crystal; space group; case; theory; d_NN(Ru–N) at q = 0 [Å]; Ru off-site displacement, q = 0 [Å]; d_NN(Ru–N) at q = -1 [Å]; Ru off-site displacement, q = -1 [Å]; d_NN(Ru–N) at q = -2 [Å]; Ru off-site displacement, q = -2 [Å]
monoclinic Al7GaN8; Cm; Ru(Ga), alloy with ordered site occupancies; DD-RSH-CAM; 2.01; 0.17; 2.10; 0.13; 2.18; 0.20